Task: estimate the r2SCAN+SOC result for an Al_Sn center in BiCuSn [F-43m, no. 216] (1-in-8 replacement) (remark: doubtful).
Answer: substitution energy E_sub 0.0 eV

Task: estimate the TM result for Li substituting for Mg in MgCuIn4 [I4/mcm] (1 in 4) (remark: doubtful: it includes the strain energy of another functional's geometry).
Answer: substitution energy E_sub -0.5 eV

Q: What does DFT (r2SCAN) give for an Y_La center (next to 2 Si and 4 Te) in La5SiTe4 [I4/m, no. 87] (1-in-20 replacement)?
A: The substitution energy E_sub is 0.5 eV.

Q: What does DFT (r2SCAN) give for Si substituting for Ga in Ca4Ag2InGa [R-3m] (1 in 4)?
A: The substitution energy E_sub is -0.1 eV.

Q: What does optB88-vdW give for an Y_Sr center in Ag2BaF2SrTe2 [P4mm, no. 99] (1-in-4 replacement)?
A: The substitution energy E_sub is 1.7 eV.

Task: estimate the hybrid DFT (HSE06) result for S substituting for Se (site 1 of 3) in Sn5TeSe5 [P-1] (1 in 15).
Answer: substitution energy E_sub -0.1 eV

Task: estimate the DFT (r2SCAN) result for Zn substituting for Cu in BaLaCuS3 [Pnma] (1 in 8).
Answer: substitution energy E_sub 0.4 eV

Task: estimate the PET-OMat-S (machine-learned potential) result for a Te_S center (site 4 of 5) in Hg2S5Se3Zn6 [P3m1, no. 156] (1-in-15 replacement).
Answer: substitution energy E_sub 0.8 eV

Q: What does hybrid DFT (HSE06) give for a Hf_Ta center (site 2 of 2) in C6Ta3Ti2V [P-1, no. 2] (1-in-6 replacement)?
A: The substitution energy E_sub is -0.3 eV.

Task: estimate the DFT (r2SCAN) result for an Al_Pt center in PtSi2 [Fm-3m, no. 225] (1-in-16 replacement).
Answer: substitution energy E_sub 3.2 eV

Task: estimate the r2SCAN+SOC result for a Zn_Pd center (next to 10 Pd and 2 V) in Pd8V [I4/mmm, no. 139] (1-in-24 replacement) (remark: doubtful: it includes the strain energy of another functional's geometry).
Answer: substitution energy E_sub -1.1 eV

Q: What does DFT (PBEsol) give for a Ru_Rh center (site 1 of 2) in Al6CuNi2Rh3 [C2/m, no. 12] (1-in-9 replacement)?
A: The substitution energy E_sub is 0.5 eV.

Q: What does r2SCAN+SOC give for a Te_Se center (site 1 of 2) in Cu3PSSe3 [Cm, no. 8] (1-in-12 replacement) (remark: doubtful: it includes the strain energy of another functional's geometry)?
A: The substitution energy E_sub is 0.5 eV.

Q: What does DFT (r2SCAN) give for a F_O center in BaHfNbO6Sr [F-43m, no. 216] (1-in-24 replacement) (remark: doubtful)?
A: The substitution energy E_sub is 1.0 eV.

Task: estimate the DFT (r2SCAN) result for an Al_In center (site 1 of 2) in In3Sc12Ti [P4/mmm, no. 123] (1-in-6 replacement).
Answer: substitution energy E_sub 0.3 eV

Task: estimate the r2SCAN+rVV10 result for Mg substituting for Ti in TiCu2 [P6/mmm] (1 in 9).
Answer: substitution energy E_sub 1.2 eV